RPBE gives a germanium dangling bond with two Si back-bonds and one Ge back-bond near the SiO₂/Si₀.₂₅Ge₀.₇₅(001) interface, Si₀.₂₅Ge₀.₇₅ relaxed (1.4 Å into the Si0.25Ge0.75 from interface 1, total charge 0, reaction: Ge• + HCl → Ge-Cl + H) (remark: one path at one site in one model; the released atom ends up bonded, not free; not checked against measurements) an IS energy referenced to the separated reactants, neutral dangling bond and gas-phase HCl of 1.55 eV, a TS energy referenced to the separated reactants, neutral dangling bond and gas-phase HCl of 2.22 eV and a FS energy referenced to the separated reactants, neutral dangling bond and gas-phase HCl of 1.27 eV.